| compound | symmetry | method | volume per atom [Å3/atom] |
|---|---|---|---|
| Sr4Au4In3Ag | P1 | r2SCAN | 26 |